interstitial F near the interface of amorphous HfO2 on amorphous InGa3Zn2O8, 0.1 Å into the amorphous HfO2 from interface 1, bonded to 1 Hf + 1 Zn at charge +1, bonded to 2 Hf + 1 Zn at charge -1 by HISS (remark: one site in one model; shallow levels aren't counted) → thermodynamically stable charge state with EF at the valence band maximum of amorphous InGa3Zn2O8 1 e, most stable charge state when EF lies at the CBM of a-InGa3Zn2O8 -1 e